{"compound": "Co3TlN", "space_group": "Pm-3m", "system": "FM state", "method": "PBE", "calculated VBM–CBM gap [eV]": 0.00}